First-principles data

compound; functional; remark; result
Ta2Ni on ZnSe(110); r2SCAN with HSE06 band edges; this method failed its lab check; "φ_Bn 0.82 eV; φ_Bp 1.47 eV"
W(110) on an orthorhombic perovskite-type YAlO3(100) substrate; r2SCAN+rVV10; -; film–substrate separation 1.85 Å
Im-3m Cr(100) on Pnnm FeAs2(101); r2SCAN+rVV10 with HSE06 band edges; this method failed a lab check: a barrier's change between two metals on one substrate; "φ_Bn 0.77 eV; φ_Bp 0.55 eV"
film of cubic SrSe(100) on tetragonal PdS(001); r2SCAN+rVV10; -; "ideal work of separation 0.73 J m-2; shortest interatomic distance across the interface 2.40 Å; interface dipole (ID) -1.30 eV"
P-6m2 NbN(10-11) on P63/mmc Hf(0001); r2SCAN+rVV10; -; "ideal work of separation 3.98 J m-2; shortest interatomic distance across the interface 2.28 Å; Φ(film) − Φ(substrate) -1.04 eV"
cubic CdSe(110)/tetragonal CuAlTe2(110) heterojunction; hybrid DFT (HSE06); this method missed its lab check; electron barrier from the substrate into the film -1.76 eV
YIr/Si(110) Schottky contact; r2SCAN with HSE06 band edges; this method failed its lab check; "φ_Bn 0.42 eV; φ_Bp 0.70 eV"
La4Rh3/GaAs(001) Schottky contact; DFT (r2SCAN); -; interfacial energy γ -1.21 J m-2
film of trigonal SiO2(10-10) on hexagonal MoN(11-20); r2SCAN+rVV10; this method missed its lab check; out-of-plane optical permittivity ε_∞,⊥ of the film 2.43
film of rhombohedral PtCoO2(01-12) on trigonal Te(10-10); r2SCAN+rVV10; this method failed a lab check: work of separation; ideal work of separation 0.92 J m-2
interface of Ge with Hg0.0625Zn0.75Mg0.1875Se, coherently strained to (110)-oriented Ge; HSE06 + spin-orbit coupling; this method failed a lab check: barrier for electrons; electron barrier from the first layer into the second layer 0.005 eV
rhombohedral NaLuS2(10-14)/cubic BaSnO3(110) heterojunction; r2SCAN+rVV10 with HSE06 band edges; -; "hole barrier from the film into the substrate 2.09 eV; electron barrier from the substrate into the film 2.75 eV"
a-Ga0.8Ge0.2O1.6 deposited on Si; DFT (r2SCAN); "a learned potential made the glass; this method failed its lab check"; "gate dielectric density 4.736 g/cm³; ε_inf (insulator) 3.230"
crystalline Re/a-HfSiO4, with 2 O/nm² at the interface; r2SCAN with HSE06 band edges; "a learned potential made the glass; doubtful"; φ_Bp 4.136 eV
Mo(100)/1L WS2 junction; r2SCAN+rVV10 with HSE06 band edges; this method failed a lab check: a barrier's change between two contacts, against spectra; "φ_Bn 0.70 eV; φ_Bp 1.366 eV"
Pb(001) on a X2 oxyorthosilicate-type Y2SiO5(001) substrate; r2SCAN+rVV10; -; film–substrate separation 2.55 Å
interface of KNbO3 with SrSnO3, coherently strained to (001)-oriented KTaO3; a dielectric-dependent hybrid + spin-orbit coupling; this method failed a lab check: barrier for electrons; electron barrier from the first layer into the second layer 0.975 eV
Im-3m Ta(110) on Fm-3m LaP(100); r2SCAN+rVV10; this method failed a lab check: work of separation; ideal work of separation 2.49 J m-2
Ti/InAs(001) Schottky contact; DFT (r2SCAN); -; interfacial energy γ -0.98 J m-2
HfGe/6H-SiC(0001) Schottky contact; r2SCAN with HSE06 band edges; this method failed its lab check; "φ_Bn 0.88 eV; φ_Bp 2.03 eV"
interface of InAs with GaAsSb (Sb fraction 0.5625), coherently strained to (110)-oriented InP; HSE06 + spin-orbit coupling; -; "electron barrier from the first layer into the second layer 0.579 eV; hole barrier from the first layer into the second layer -0.259 eV; computed bandgap of the first layer 0.375 eV; computed bandgap of the second layer 0.695 eV"
Y(0001) on a B-type pentoxide-type Ta2O5(111) substrate; r2SCAN+rVV10; this method failed its lab check; "ideal work of separation 2.77 J m-2; metal–substrate work of adhesion W_a (not exceeding 2σ_metal) 2.42 J m-2; Young's contact angle 0 degrees"
film of cubic Nb(110) on hexagonal BN(0001); r2SCAN+rVV10; -; "shortest interatomic distance across the interface 2.31 Å; interface dipole (ID) 1.43 eV"
Y5Si3/Si(111) Schottky contact, with S segregated at the interface; r2SCAN with HSE06 band edges; this method failed its lab check; "φ_Bn 0.29 eV; φ_Bp 0.83 eV"